We ran r2SCAN+U+rVV10 on Tl2PbMnCl6 [P-1] and found that its number of 3d electrons per manganese atom in filled states is 5.2, its normalized first moment of the occupied Mn 3d projected density of states about the VBM is -2.90 eV, its number of 3p electrons per chlorine atom in filled states is 5.5 and its normalized first moment of the occupied Cl 3p projected density of states about the VBM is -2.30 eV. In the lab, GaPO4 (α-quartz homeotype, P3121) shows a density of 3.57 g/cm³ (single crystal, 298 K). When GaPO4 [R-3] is calculated with DFT (r2SCAN), the E_above_hull is 41 meV/atom, the cohesion energy is 5.20 eV/atom and the ρ is 1.94 g/cm^3. When CsGdZnS3 [Cmcm] is calculated with r2SCAN+rVV10, the ΔH_f is -1.76 eV/atom. When Ba2AlRuO6 [Fm-3m] is calculated with DFT (r2SCAN), the pressure derivative of the band gap is -9.0 meV/GPa, the calculated hydrostatic deformation potential of the gap (dE_g/dlnV) is 1.57 eV, the calculated slope of the minimum direct gap vs. ln(V/V_0) is 1.35 eV, the relative change in magnetic moment per unit volumetric strain, (dM/M)/(dV/V) is 0.19 and the B is 175 GPa. When Ba4In3Ge [Pmm2] is calculated with DFT (r2SCAN), the Ba 5d projected DOS at the Fermi level (states/eV per Ba atom) is 0.17, the In 5s projected DOS at the Fermi level (states/eV per In atom) is 0.010, the In 5p projected DOS at the Fermi level (states/eV per In atom) is 0.26, the Ge 4s projected DOS at the Fermi level (states/eV per Ge atom) is 0.005 and the Ge 4p projected DOS at the Fermi level (states/eV per Ge atom) is 0.073. When La2Pt3Ge4Si [P-4m2] is calculated with DFT (r2SCAN), the L* value is 78, the a* is 3, the b* value is 2 and the C* is 4. When BaLaMg2Rh [P4/mmm] is calculated with DFT (r2SCAN), the L* value is 75, the a* is 1, the b* value is 2 and the C* is 3. When Ca2PtSn [P2_1/m] is calculated with DFT (r2SCAN), the Pt–Sn nearest-neighbor distance is 2.66 Å and the Ca–Pt nearest-neighbor distance is 2.92 Å. When Cu2GaS3 [Imm2] is calculated with DFT (r2SCAN), the real part of the dielectric function at 633 nm is 2.9 and the imaginary part of the dielectric function at 633 nm is 0.59. We ran DFT (r2SCAN) on TmV6Sn6 [P6/mmm] and found that its unscreened plasma energy of the conduction electrons is 2.05 eV, its smallest principal Drude plasma energy ħω_p is 1.83 eV, its lowest bulk plasmon energy is 16.87 eV, its solar absorptance of an opaque sample is 47 %, its daylight transmission at 10 nm thickness is 30 % and its hyperbolic window width is 0.00 eV. We ran r2SCAN+U on K2Co3(P2O7)2·2H2O [P2_1/c] and found that its density of states effective mass for electrons is 18 m_0, its effective DOS N_c (T = 300 K) is 1.9e+21 per cm³, its energy separation to the next conduction band of the same spin is 0.12 eV, its hole DOS effective mass is 17 m_0, its hole effective density of states (Nv) at 300 K is 1.8e+21 per cm³ and its spacing between the uppermost valence band and the next one of like spin is 0.02 eV. When KPrCr2O8 [P-3m1] is calculated with r2SCAN shifted to the HSE06 gap (remark: 4f levels left out), the photon energy at which the direct absorption coefficient reaches 1 μm⁻¹ is 4.16 eV, the calculated energy difference ΔE (absorption onset minus band gap) is 0.06 eV, the photon energy at which the direct absorption coefficient reaches 10 μm⁻¹ is 4.21 eV, the direct absorption coefficient at 589 nm is 0.00 per μm and the photovoltaic efficiency limit of a 0.5 μm film from direct optical transitions is 0.0 %.